Calculated properties

| crystal | space group | case | theory | remark | result |
|---|---|---|---|---|---|
| layered MnLi2O3 | C2/m | P incorporated on the O sublattice (site 2 of 2), on 1 of 18 sublattice sites | LDA+U | - | total magnetic moment per cell 1 μB; maximum local spin moment 3.087 μB |
| wurtzite SnC | - | (11-20) facet, H-capped slab of thickness 5.3 Å | HSE06@PBE | - | E_vac − E_VBM 5.52 eV |
| rhombohedral BiSbSeTe2 | R3m | 2D sheet, 2-layer slab | PBE+D3 | doubtful | CBM depth below vacuum 3.57 eV |
| monoclinic NbYO4 | P2/c | (010) facet, 10.8 Å thin film | revPBE | - | CBM depth below vacuum 3.66 eV |
| orthorhombic BiLiCl2Br2 | Cmmm | 2D sheet, 2-layer slab | PBE+D3(BJ) | - | energy of cleavage 0.24 J m-2 |
| orthorhombic TiHfN | Cmmm | - | PET-MAD-S 1.6 (machine-learned potential) | - | cell volume per atom 13.8 Å3/atom |
| epsilon-FeSi | P213 | neutral Si-on-Fe antisite defect, 32-atom host supercell | PBEsol | - | total magnetic moment per cell 1.997 μB; maximum local spin moment 0.406 μB |
| monoclinic Bi4Sb2Se3Te6 | Cm | - | PET-OMAD-S+D3(BJ) (machine-learned potential) | - | bulk modulus K 45 GPa |